F diffusion along the (11-24)[1-100] symmetric tilt grain boundary in hcp Ru / RPBE (remark: the same calculation in r2SCAN missed its lab check) / migration barrier of the interstitial F (along [1-100]): 1.13 eV / migration barrier of the interstitial F (along [22-4-3]): 1.07 eV